According to PBE, BPO$_{4}$ [No. 20] has a density of 2.71 g/cm^3, an energy relative to competing phases of 19 meV/atom and an E$_{coh}$ per atom of 5.97 eV atom⁻¹. As measured, BPO4 (high-cristobalite type, I-4) has a density of 2.802 g/cm³ (X-ray density).
According to r2SCAN+rVV10, GaSiCl$_{3}$ [No. 10] has a volume of 27.4 Å³ per atom.
According to r2SCAN, CuS [No. 166] has a density of 4.55 g/cm^3, an energy relative to competing phases of 59 meV/atom, an E$_{coh}$ per atom of 3.66 eV atom⁻¹ and a DOS at E$_{F}$ of 0.38 per eV per atom. In experiments on CuS (P63/mmc), the cohesive energy is 668 kJ/mol (heats of formation). In experiments on CuS (hexagonal, P63/mmc), the density is 4.6 g/cm³ (298 K).
At the r2SCAN level, Ti$_{2}$WAl [No. 63] shows a formation energy per atom of -0.29 eV atom⁻¹.
At the r2SCAN+rVV10 level, CsAu [No. 221] shows a bulk elastic modulus of 17 GPa.
According to r2SCAN, HfNbN$_{2}$ [No. 123] (no spin) has a density of 11.13 g/cm^3, an E$_{coh}$ per atom of 7.09 eV atom⁻¹ and a DOS at E$_{F}$ of 0.43 per eV per atom.
According to r2SCAN+U, CoFe$_{3}$Sc$_{2}$O$_{9}$ [No. 8] has a volume of 11.0 Å³ per atom.
At the r2SCAN level, Fe$_{3}$GeN [No. 140] (no spin) shows a density of 8.42 g/cm^3, an E$_{coh}$ per atom of 4.29 eV atom⁻¹ and a DOS at E$_{F}$ of 1.326 per eV per atom.
According to r2SCAN, Na$_{2}$Sr$_{2}$(O$_{2}$)$_{3}$ [No. 199] has a net spin moment of 0.00 μB/atom.
According to G₀W₀@HSE06, La$_{3}$NF$_{6}$ [No. 44] has a min. E$_{g}$^dir (G0W0, HSE06 start) of 5.25 eV and a smallest vertical gap relative to the band gap E$_{g}$, both from HSE06-based G₀W₀ of 0.02 eV.
According to G₀W₀@HSE06, Tl$_{2}$SnS$_{3}$ [No. 12] (start: HSE06) has a min. E$_{g}$^dir (G0W0, HSE06 start) of 2.16 eV and a smallest vertical gap relative to the band gap E$_{g}$, both from HSE06-based G₀W₀ of 0.00 eV. Measurements on Tl2SnS3 (C2/m) find a band gap of 1.44 eV (monoclinic).
At the r2SCANh level, CsNaMoO4 [P3] shows a volume of 18.8 Å³ per atom.
At the the learned potential PET-OMATPES, at its own relaxed structure and not DFT's level, SrCo$_{2}$PtO$_{6}$ [No. 163] shows a volume after relaxation with a machine learning potential of 12.91 Å³ per atom, a MLFF-predicted E$_{form}$ after MLFF relaxation of -1.526 eV atom⁻¹ and a ΔE$_{MLIP}$ vs. competing phases (all phases MLIP-relaxed) of -34 meV/atom.
At the HSE06 level, BaCoS$_{2}$ [No. 63] shows a calculated direct band gap of 3.02 eV and a density of 4.43 g/cm^3.
At the r2SCAN level, Co2Pt [Cmcm] shows a net spin moment of 1.44 μB/atom.
At the PBE level, La6Os6Cu2Br3 [P3m1] shows a volume of 27.4 Å³ per atom.